Calculated properties

crystal	case	theory	remark	result
Si(001)-(2×1):Cl surface, apart from the reacting sites	reaction SiH2Cl2(g) → SiH2Cl* + Cl* (dissociative adsorption) at the two atoms of one dimer (bare Si and bare Si), cell cross-section 2.36 nm² parallel to the surface	HSE06-D3(BJ)//r2SCAN+rVV10 with a ωB97M-V cluster correction	not checked against measurements	adsorption energy before reaction (negative if bound) -0.80 eV; reaction energy (from the separated reactants to the product) -2.35 eV
hydroxylated α-cristobalite SiO2(101) with 4.9 single silanols per nm²	reaction O-SiCl3* + NH3 → O-SiCl2(NH2)* + HCl (co-reactant's ligand exchange; following O-H* + SiCl4 → O-SiCl3* + HCl; the grafted Si is bonded to one O of the surface), cell cross-section 1.63 nm² parallel to the surface	ωB97M-V//r2SCAN+rVV10 with a CCSD(T) cluster correction	not checked against measurements; that state lies past the path's highest saddle	adsorption energy before reaction (negative if bound) -0.61 eV